When HfCl4 adsorbed on a full inhibitor layer of ethanethiol (bound by EtSH + OH* → C2H5S* + H2O; 3.3 per nm²), less one molecule per cell, on a-HfO2 with an OH site density of 6.7 sites/nm² (1.19 nm² surface unit cell) is calculated with ωB97M-V//r2SCAN+rVV10 (remark: not checked against measurements; includes a rearrangement of the surface; one patch of a glass that a learned potential made), the adsorption energy for molecular (undissociated) adsorption, negative if favorable is -2.34 eV.
We ran r2SCAN+rVV10 on a loss peak (mostly the Si-H stretch of SiH bonded to three Si) in the infrared difference spectrum (after less before, reacting groups only, field normal to the surface, 20 cm-1 line width) of the step Si-H* + HfCp(NMe2)3 → Si-Hf(C5H5)(NMe2)2* + HNMe2 on hydrogen-terminated silicon (100)-(2×1) with one hydrogen atom at each end of every dimer (1.2 nm² supercell) (remark: not checked against measurements; this method's intensities are noisy on Si and Ge, and weak ones by twofold or more; the product may have lower forms) and found that its IR int. loss (normalized per cell, height-matched single line) is 34 km/mol.